First-principles data

PET-OMat-S (machine-learned potential) run on ZrS₂ (#14) finished: lowest Γ-point phonon frequency excluding acoustic modes (imaginary reported as negative) = 58.89 cm⁻¹
DFT-PBE run on HfLi₅P₃ (#15) finished: mean atomic volume = 18 Å3/atom
PET-OMat-S (machine-learned potential) run on Sn5C3Ge2 (R3m) finished: mean atomic volume = 21 Å3/atom
SCAN run on InB₇P₈ (#25) finished: density of states within about 0.4 eV of the Fermi energy = 0.089 states/eV per atom